compound & case & method & O-H distance in the transition state (breaking bond) [Å] & H-F distance in the transition state (forming bond) [Å] & magnitude of the transition state's imaginary frequency (rigid slab) [cm-1] & net Bader charge on the adsorbate in the transition state [e] & zero-point correction to the forward barrier [eV] \\
\hline
the reaction CH3CH2OH* + F* → CH3CH2O* + HF* on Ru(0001) precovered with 11.8 F per nm² & 1.02 nm² cell & rev-vdW-DF2 & 1.71 & 0.96 & 44 & -0.24 & -0.06 \\